{"formula": "bare W(110) surface", "case": "reaction HfCp(NMe2)3 → Hf(C5H5)(NMe2)2* + NMe2* (HfCp(NMe2)3 = (cyclopentadienyl)tris(dimethylamido)hafnium) at a full inhibitor layer of butanoic acid (bound by nPrCOOH → C4H7O* + O* + ½ H2; 4.0 per nm²), 1.48 nm² cell", "xc": "r2SCAN+rVV10", "remark": "not checked against measurements; from a constrained structure, not a true saddle", "ΔE‡ relative to the separated reactants [eV]": 2.52, "activation energy from the adsorbed state [eV]": 3.55, "TS energy on the inhibited surface relative to that on the uninhibited surface, each at its best site [eV]": 5.48}
{"formula": "the reaction Al(N(CH3)2)2* + RhF6* → Al(N(CH3)2)2F* + RhF5* on Al/Rh-terminated RhAl(110)", "xc": "optB88-vdW//rev-vdW-DF2", "remark": "this method puts whole depositions too far uphill", "reaction energy relative to isolated adsorbed species, without coadsorbate interactions [eV]": -4.34}
{"formula": "a-Al₂O₃/a-InGa₃Zn₂O₈ stack", "case": "In atom (bonded to 5 O at 2.03 to 2.31 Å; 3.1 Å from the defect's centre; 2.4 Å into the amorphous InGa3Zn2O8 from the interface) at an O vacancy with added 2 H (charge +4; 0.7 Å into the amorphous InGa3Zn2O8 from the interface) in a stack", "xc": "HSE", "remark": "one small model of the interface; includes a wider rearrangement of the stack; the passivant doesn't stay bonded at the defect", "net charge on In from ground-state IAO population analysis [e]": 1.28}
{"formula": "amorphous In-Ga-Zn oxide (In:Ga:Zn = 1:1:4)", "case": "84 O atoms, defect-free, quenched sample 3", "xc": "r²SCAN", "remark": "such values missed their lab check; a learned potential made the glass", "mean absolute ¹⁷O quadrupolar coupling constant C_Q over all sites [MHz]": 3.09, "average absolute nuclear quadrupole coupling constant (C_Q) of ¹⁷O for the 21 sites with 3-fold metal coordination [MHz]": 4.63, "average absolute nuclear quadrupole coupling constant (C_Q) of ¹⁷O for the 63 sites with 4-fold metal coordination [MHz]": 2.57}
{"formula": "CH3CH2CH3 adsorbed on Mo(111)", "xc": "optB88-vdW//rev-vdW-DF2", "remark": "the same calculation in rev-vdW-DF2 missed its lab check", "E_ads (negative if bound) [eV]": -0.45, "E_f (vs. CH₄(g), H₂(g)) [eV]": 0.89}
{"formula": "gas-phase dissociative ionization e⁻ + AlMe(NCO) → AlMe + NCO⁺ + 2 e⁻", "xc": "B2GP-PLYP-D3(BJ)//ωB97X-D3(BJ)", "remark": "not checked against measurements", "0 K thermochemical limit for the reaction [eV]": 15.63}
{"formula": "distorted cubic TaN(100) without adsorbates", "case": "Cl atom (bonded to Ta of the surface) of reacted SiHCl3 (split into Cl2HSi (on Ta) and Cl (on Ta)), coverage 0.65 per nm²", "xc": "r2SCAN ΔSCF on r2SCAN+rVV10 geometries", "remark": "its lab check passed, but had no case like this; the thin slab distorts; the surface is metastable, as it has a lower form; the slab is probably too thin, so it may be 0.4 eV off; other products may be lower", "Cl 2p3/2 binding energy (referenced to the Fermi level, calibrated to one measured line) [eV]": 198.50}
{"formula": "HfO₂:Ti (37.5 cat%) in the monoclinic P21/c phase", "case": "stress-free, one quasi-random Hf20Ti12O64 cell", "xc": "r2SCAN+rVV10", "effective number of nearest neighbors of Ti": 6.0, "mean bond length of titanium atoms [Å]": 2.004, "effective number of nearest neighbors of Hf": 6.7, "mean bond length of hafnium atoms [Å]": 2.111, "effective number of nearest neighbors of O": 3.3, "mean bond length of oxygen atoms [Å]": 2.071}
{"formula": "gaseous ZrFCl2⁻", "case": "singlet, anion of: dichlorofluorozirconium", "xc": "ωB97X-D3(BJ)", "remark": "a ground state's spin is unsure", "Zr–F interatomic distance [Å]": 1.930, "centre-to-ligand Zr–Cl distance [Å]": 2.404, "Cl–Zr–Cl angle [deg]": 128, "angle Cl-Zr-F [deg]": 116}
{"formula": "gas-phase dissociative ionization e⁻ + RhCp(C2H4)(CO) → Rh(C2H4)(CO)⁺ + Cp + 2 e⁻", "xc": "r2SCAN-D4//ωB97X-D3(BJ)", "remark": "not checked against measurements; a ground state's spin is unsure", "0 K thermochemical limit for the reaction [eV]": 10.89}
{"formula": "cubic Y2O3", "sg": "Ia-3", "case": "Mn on Y's site, in its lowest form at each charge", "xc": "DD-r2SCAN", "remark": "not checked against measurements", "transition level ε(0/+) measured from the VBM [eV]": 2.46, "pressure coefficient of ε(+1/0) − EV [meV/GPa]": 44, "pressure derivative of the (+1/0) level depth below the conduction-band minimum [meV/GPa]": -15}
{"formula": "orthorhombic HfO₂", "sg": "Pca2₁, orthorhombic", "case": "Cu atom occupying a Hf lattice site", "xc": "r2SCAN with HSE06 band edges", "remark": "a further charge may be stable; this method missed its lab check", "lowest stable net charge [e]": -3}
{"formula": "a free-standing (110) film of 4 cation layers cut from rutile (P42/mnm) TiO2", "case": "2×1 cell, with 2 HF taken up on each face per 38 Å² cell", "xc": "r2SCAN+rVV10", "remark": "not checked against measurements; sensitive to the arrangement of H", "size of the vacuum-level shift from one face to the other [eV]": 0.00, "ionisation energy change ΔIE from the bare film (bulk band-edge reference, two-face average) [eV]": -0.28}
{"formula": "a-SiO₂ with a low mass density", "case": "one H2O molecule, at one cell's lowest site, centred 2.45 Å from the nearest atom of the undisturbed glass, closest contact H to O 2.06 Å", "xc": "rev-vdW-DF2 on r2SCAN+rVV10 geometries", "remark": "not checked against measurements; the glass is a bond-switching model", "binding energy of the dissolved species in the host (free gas as zero, negative if bound) [eV]": -0.50}
{"formula": "AlBr2Cl adsorbed on Al/Sc-terminated Al3Sc(111)", "xc": "rev-vdW-DF2", "remark": "this method missed its lab check on binding energies", "G_ads (harmonic), 10 Pa, 200 °C [eV]": -0.73, "G_ads (harmonic), 10 Pa, 300 °C [eV]": -0.48, "G_ads (harmonic), 10 Pa, 400 °C [eV]": -0.23}
{"formula": "2H-MoTe₂:Ta (P63/mmc, 12.5% Mo-site substitution, [Ta] = 1.6×10²¹ cm⁻³)", "case": "bulk layered crystal, periodic array of neutral dopants, at the undoped r2SCAN+rVV10 lattice", "xc": "r2SCAN+rVV10", "remark": "not checked against measurements; rough, as the carriers share unlike valleys", "average linear lattice strain if the cell were allowed to relax [%]": 0.103, "c-axis strain εc for an unconstrained cell [%]": -1.029, "relative linear expansion perpendicular to c expected on cell optimization [%]": 0.669, "doping-induced linear strain coefficient β (ε = βN) [Å3]": 0.64, "calculated energy gap change attributable purely to doping-induced lattice strain [eV]": -0.071}
{"formula": "one Rh atom on free-standing nanoporous graphene with a H-terminated one-ring pore (6 C atoms removed, 6 rim atoms each bonded to one H)", "xc": "RPBE on r2SCAN+rVV10 geometries", "remark": "not checked against measurements", "Eb for penetration through the sheet, from the landing site [eV]": 0.94}
{"formula": "N in place of one Ir atom in the top plane of the Ir(111) surface", "case": "N relaxes off the site", "xc": "RPBE on rescaled rev-vdW-DF2 geometries", "remark": "the same calculation in rev-vdW-DF2 missed its lab check on pure metals; metastable, as the impurity lies lower away from the site", "energy change on replacing one iridium atom with nitrogen drawn from gaseous NH₃ less 3/2 H₂, the removed atom going to solid iridium [eV]": 2.47, "segregation energy E_seg with respect to the same type of site at a depth of 4.4 Å (negative if this site is favoured) [eV]": -2.26}
{"formula": "gas-phase reaction Mg(nPr)Cl → MgCl + nPr", "xc": "a collision-limit estimate on ωB97M-V//PBE0-D3(BJ)", "remark": "not checked against measurements", "log₁₀ of the upper-bound high-pressure-limit rate coefficient in s⁻¹ at 200 °C": -9.5, "log₁₀ of the upper-bound high-pressure-limit rate coefficient in s⁻¹ at 300 °C": -4.7, "log₁₀ of the upper-bound high-pressure-limit rate coefficient in s⁻¹ at 400 °C": -1.3}
{"formula": "cubic Cu", "sg": "Fm3̄m, cubic", "case": "mode I cleavage on (311), cut between atomic planes 1.08 Å apart", "xc": "PBEsol on rescaled r2SCAN geometries", "remark": "not checked against measurements", "ideal work of separation to form two surfaces relaxed with (1×1) periodicity [J/m^2]": 3.87, "ideal work of separation W_sep to create two unrelaxed surfaces [J/m^2]": 3.98, "critical stress σc for rigid cleavage, estimated at the r²SCAN peak-stress opening [GPa]": 24.4}
{"formula": "F on O's site in amorphous In-Zn oxide (In:Zn = 1:2)", "case": "at an O site originally bonded to In at 2.11 Å, In at 2.13 Å, In at 2.26 Å, In at 2.32 Å, Fermi level at the conduction band minimum, against ½F2 and ½O2", "xc": "HSE06 (relaxed in HSE06)", "remark": "a learned potential made the glass; not checked against measurements; one site in one model; the ion has left its site, so it's more like an interstitial near a neutral vacancy; includes a lasting rearrangement of the glass", "formation energy of the defect in the -1 charge state [eV]": 0.28}
{"formula": "a-Ga₂O₃", "case": "O atom (bonded to 4 Ga at 2.00 to 2.05 Å), defect-free, quenched sample 4", "xc": "LAK on r2SCAN geometries", "remark": "such values missed their lab check; a learned potential made the glass", "oxygen-17 quadrupolar coupling C_Q [MHz]": -1.12}
{"formula": "freestanding ZrO₂ membrane with (100) faces and 6 cation layers, derived from the antipolar orthorhombic Pbca polymorph", "case": "indexed on a 10.1 × 5.3 × 5.1 Å cell, with 1 NH3 taken up on each face per 27 Å² cell", "xc": "r2SCAN+rVV10", "remark": "the same calculation in HSE06 missed its lab check; sensitive to the arrangement of H; the k-mesh can miss a band edge", "ionisation energy I from bulk Ev (mean of top and bottom faces) [eV]": 5.77}
{"formula": "Zr(CH3) adsorbed on Si-terminated ZrSi2(021) (axes c < a < b)", "xc": "r2SCAN+rVV10//rev-vdW-DF2", "remark": "the same calculation in rev-vdW-DF2 missed its lab check", "formation energy, ΔE_form, using solid Zr, CH₄ gas and H₂ gas as references [eV]": -0.45}